Computed values

ωB97M-V//ωB97X-D3(BJ) predicts that the gas-phase ion-pair formation e⁻ + Si(vinyl)Cl → Si(vinyl)⁺ + Cl⁻ + e⁻ (remark: not checked against measurements) has a reaction threshold energy from thermochemistry at 0 K of 7.59 eV.
LDA predicts that wurtzite AlN with Lu on 41.7% of the cation sites (stress-free, one quasi-random Al28Lu20N48 cell, single domain) (remark: not checked against measurements) has an e33 of 2.49 C m⁻², an e31 of -0.76 C m⁻², an e15 of -0.30 C m⁻² and an e31,f of -2.56 C m⁻².
rev-vdW-DF2 gives CH3CHC(O)CHCHC adsorbed on Rh(211) a net Bader charge of the adsorbate of -0.79 e, an adsorption-induced work function shift Δφ for a surface area of 1.07 nm² per adsorbate of -0.41 eV and a highest-frequency harmonic mode of the adsorbate of 3009 cm-1.
LAK on r2SCAN geometries gives a Zn atom (neighbours O at 1.83, 1.87, 1.96 and 2.31 Å; nearest metal Zn at 2.80 Å; 2.4 Å from the defect) at interstitial H (charge +1; as a hydroxyl; nearest metals Zn at 2.4 Å, Ga at 2.5 Å, In at 2.7 Å, Zn at 2.8 Å and Ga at 3.1 Å) in amorphous 2:1:1 indium-gallium-zinc oxide (remark: such values missed their lab check; a learned potential made the glass; the sign means little, as η is near 1) a C_Q (e²qQ/h) of ⁶⁷Zn of 43.7 MHz and an electric-field-gradient (EFG) asymmetry η of 0.86.
CCSD(T)//ωB97X-D3(BJ) predicts that electron-impact ion-pair formation from gas-phase SiH2ClBr giving SiH2Br⁺ and Cl⁻ (remark: not checked against measurements) has a reaction threshold energy from thermochemistry at 0 K of 8.89 eV.
r2SCAN+rVV10 predicts that the reaction [C5H4N]* + MoF6 → F* + [C5H4N]MoF5* at a full inhibitor layer of pyridine (bound by pyridine → C5H4N* + ½ H2; 4.5 per nm²) on bare TiN(100) (1.78 nm² cell) (remark: not checked against measurements; in the adsorbed product the ligand only bridges to the surface) has a ΔE_r for forming the adsorbed products from the non-interacting reactants of -1.99 eV.
HISS gives interstitial hydrogen near the interface between amorphous Al2O3 and bixbyite In2O3(001) (7.3 Å into the bixbyite In2O3 from interface 1, bonded to 1 O at charge +1, bonded to 2 In at charge -1) (remark: one site in one model; its depth differs with its charge; the same calculation in HSE06 missed its lab check) an effective correlation energy U (negative for negative-U behavior), charge state 0 of -3.24 eV.
PBEsol predicts that Lu-doped wurtzite AlN with Lu on 8.33% of cation sites ((0001) growth plane, +1% biaxial strain, disorder represented by a single quasi-random Al44Lu4N48 supercell) (remark: the same calculation in r2SCAN+rVV10 missed its lab check) has a kt² of 13.2 %.
rev-vdW-DF2//r2SCAN+rVV10 predicts that the reaction O-[C3H9Si]* + AlMe3 → O-AlMe2* + [C3H9Si]Me (AlMe3 = trimethylaluminium) at a full inhibitor layer of (dimethylamino)trimethylsilane (bound by SiMe3(NMe2) + H* → SiC3H9* + C2H7N; 2.7 per nm²) on OH-terminated amorphous Al2O3 (7.2 OH nm⁻²) (1.11 nm² supercell) (remark: not checked against measurements; one patch of a glass that a learned potential made; the slab has a lower form) has an apparent barrier (transition state vs. separated reactants) of 0.69 eV, an activation barrier from the adsorbed state of 1.34 eV, a ΔE_r for forming the adsorbed products from the non-interacting reactants of -0.47 eV and a ΔE_r for non-interacting reactants going to non-interacting products of 0.02 eV.
B2GP-PLYP-D3(BJ)//ωB97X-D3(BJ) predicts that the gas-phase dissociative electron attachment e⁻ + Cu(allyl) → Cu⁻ + allyl (remark: not checked against measurements) has a reaction threshold energy from thermochemistry at 0 K of 0.78 eV.
optB88-vdW//rev-vdW-DF2 gives the dissociation of adsorbed MoF into adsorbed Mo and F on Mo(321) (remark: the same calculation in rev-vdW-DF2 missed its lab check) a barrier height from the adsorbed reactant to the transition state of 0.36 eV.
r2SCAN on r2SCAN+rVV10 geometries predicts that a free-standing (110) film of 8 cation layers cut from monoclinic (P21/c) Hf0.5Zr0.5O2 (Hf and Zr in alternate planes, with 3 H2O taken up on each face per 38 Å² cell) (remark: the same calculation in r2SCAN+rVV10 missed its lab check) has a surface energy (mean of both faces, relative to the crystal and free H2O at 0 K) of -0.32 J m⁻² and a ΔE_ads per H2O vs. the bare slab (exothermic if negative) of -1.505 eV.
rev-vdW-DF2 gives CH2NH adsorbed on the Si/Ti-terminated Ti5Si3(0001) surface (remark: this method missed its lab check on binding energies; the program warned about an electronic state) a Gibbs free energy change on adsorption (harmonic) at 200 °C and 10 Pa of -1.52 eV, a Gibbs free energy change on adsorption (harmonic) at 300 °C and 10 Pa of -1.25 eV and a Gibbs free energy change on adsorption (harmonic) at 400 °C and 10 Pa of -0.98 eV.
rev-vdW-DF2 predicts that the elementary step CF2CCHC(CF2)O* + * → CFCCHC(CF2)O* + F* on θ-CuAl2(001) with Al termination (remark: not checked against measurements) has a reaction energy at infinite separation of the adsorbed species of -1.93 eV.
HSE06 gives Cl occupying the oxygen site in amorphous 3:2:1 In-Ga-Zn oxide (original local environment of the O site: 1 Ga at 1.88 Å, 1 Zn at 1.98 Å, 2 In at 2.36 and 2.58 Å) (remark: a learned potential made the glass; not checked against measurements; one site in one model; includes a lasting rearrangement of the glass) an E_c − ε(+/−) of -0.81 eV.
LAK on r2SCAN geometries gives an H atom (neighbours Ga at 1.65 Å (which has 3 O), Zn at 1.83 Å (3 O); nearest O at 2.53 and 2.87 Å) at an O vacancy holding two H (charge 0; as two H on metals; the missing O was bonded to 2 Ga and 2 Zn; nearest metals Ga at 1.9 Å, Zn at 2.3 Å, Zn at 2.7 Å, Zn at 3.0 Å and Ga at 3.0 Å) in amorphous Ga-Zn-O with Ga:Zn = 1:1 (remark: such values missed their lab check, which had only other elements; a learned potential made the glass) an electric quadrupole coupling constant C_Q of the ²H nucleus of 0.049 MHz and an electric-field-gradient (EFG) asymmetry η of 0.77.
r2SCAN+rVV10//rev-vdW-DF2 predicts that the reaction 6 AlH3(N(CH3)3)(g) + Ru(CO)4(g) → RuAl6(s) + 6 N(CH3)3(g) + 4 CO(g) + 9 H2(g) (remark: this method missed its lab check, putting depositions too far uphill) has an E_elec(products) − E_elec(reactants) of -0.13 eV, a ΔG at 200 °C with each gas at 1 bar of -7.65 eV, a ΔG at 300 °C with each gas at 1 bar of -9.09 eV and a ΔG at 400 °C with each gas at 1 bar of -10.55 eV.
B2GP-PLYP-D3(BJ)//ωB97X-D3(BJ) gives dissociative attachment (e + Mn(OAc) → OAc⁻ + Mn, gas phase) (remark: not checked against measurements) a reaction threshold energy from thermochemistry at 0 K of 0.47 eV.
r2SCAN on r2SCAN+rVV10 geometries predicts that a Cl atom (bonded to Ru of the surface) of reacted SOCl2 (split into OS (on Ru) and 2 × Cl (on Ru)) on Ru(0001), with a quarter layer of O in hcp hollows (2×2) (coverage 0.99 per nm²) (remark: other products may be lower) has a Q_Bader of Cl (ground state) of -0.46 e, a Bader charge on core-ionised Cl, counting the hole's positive charge of 0.03 e and a Bader electrons gained by the adsorbate upon core-hole creation (overestimates the charge transfer) of 0.60.
r2SCAN-D4/SMD//B3LYP-D4 with no outer waters predicts that the aqueous equilibrium [Ce(H2O)8]³⁺ + C2H4O7P2⁴⁻ ⇌ [Ce(C2H5O7P2)(OH)(H2O)5]⁻ + 2 H2O (ligand, in any protonation state: 1-hydroxyethane-1,1-diphosphonate) (remark: the same calculation in ωB97M-V/SMD missed its lab check; the method's mean absolute error on like measurements is 8.8 log units; Ce's f orbital was held fixed, which can move it by several kJ/mol) has a log K for binding at 25 °C of 30.5.
TASK on r2SCAN geometries predicts that Si3Ge (P-4m2) with a substitutional Al concentration of 2.5×10²⁰/cm³ (0.694% of Si lattice sites) (ordered alloy, periodic array of neutral dopants, site beside 2 Si and 2 Ge, at the undoped r2SCAN lattice, site symmetry mm2, no spin-orbit coupling) (remark: the same calculation in HSE06 missed its lab check; another form is close in energy, and other methods may prefer it) has a calculated bandgap shift of the undoped host with the same number of holes and a uniform compensating background of 0.006 eV, an optical mass of the pristine host at the same hole density with compensating jellium of 0.287 m_e and a bare plasma energy of the undoped host with the same number of holes in jellium of 1.10 eV.
optB86b-vdW predicts that a 5-layer stack of GaS in AbbA BccB CaaC AbbA BccB stacking (sites lettered from the bottom, anions in capitals) (remark: not checked against measurements) has a ΔV (electrostatic potential averaged over atomic sites, layer 2 − layer 1, counted from the bottom) of -8.7 mV, a ΔV (electrostatic potential averaged over atomic sites, layer 3 − layer 2, counted from the bottom) of -15.4 mV, a ΔV (electrostatic potential averaged over atomic sites, layer 4 − layer 3, counted from the bottom) of -16.0 mV and a ΔV (electrostatic potential averaged over atomic sites, layer 5 − layer 4, counted from the bottom) of -22.3 mV.
CCSD(T)//ωB97X-D3(BJ) predicts that the gas-phase dissociative ionization e⁻ + SeH(OMe) → SeH⁺ + OCH3 + 2 e⁻ (remark: not checked against measurements) has a reaction threshold energy from thermochemistry at 0 K of 11.93 eV.
dielectric-dependent range-separated hybrid r2SCAN predicts that an adatom of Pd on free-standing monolayer 2H-MoSe2 (remark: a charge is only barely stable) has a thermodynamically stable charge state with the Fermi level at mid-gap of 0.00 e, a most positive thermodynamically stable charge of 1 e and a lowest stable charge state of 0.00 e.